DFT results

| crystal | space group | case | method | remark | result |
|---|---|---|---|---|---|
| Pt₂AuSn₄ | - | slab model of the (0001) surface, ~9 Å thick, indexed on the ordered crystal's axes | r²SCAN | - | calculated VBM–CBM gap 0.00 eV |
| CsRbHgF₆ | P3m1, No. 156 | neutral H interstitial, 27-atom supercell, elemental reference states | r²SCAN+SOC | - | formation enthalpy -3.38 eV |
| Sr₄BiBr₅ | C2/m, No. 12 | neutral H interstitial, 30 atoms/cell | HSE | - | calculated largest energy gap near the Fermi level 1.836 eV; calculated HOMO-LUMO gap 0.000 eV |
| Hf3Ti2C2N3 | R-3m | neutral C vacancy, 40-atom cell | r²SCAN | - | avg. 1NN radial relaxation around the defect (+ outward, − inward) 0.096 Å; displacement d_max of the most displaced host atom 0.144 Å |
| Ca₂MoN₃ | P1̄, No. 2 | - | GGA-PBEsol | - | enthalpy of formation -1.01 eV/atom |
| Fe3C-type Pt₃Si (100) | - | 8.3 Å thick film | r²SCAN+rVV10 | doubtful: it includes the strain energy of another functional's geometry | γ_surf 2.13 J m⁻² |
| V2Ir3Pt3 | P-6m2 | neutral Pt-on-V antisite (site 2 of 2), 24-atom cell | r²SCAN | - | avg. 1NN radial relaxation around the defect (+ outward, − inward) 0.036 Å; displacement d_max of the most displaced host atom 0.048 Å |
| rutile molybdenum(IV) oxide (101) | P4₂/mnm, No. 136 | 7.8 Å thick film | vdW-DF2 | - | magnetic moment 0.15 μB/atom |